Computed values

crystal & space group & system & method & remark & specific surface energy [J m-2] \\
\hline
TiPd$_8$(001) surface & I4/mmm & thickness t = 7.7 Å & HSE & doubtful: it includes the strain energy of another functional's geometry & 1.55 \\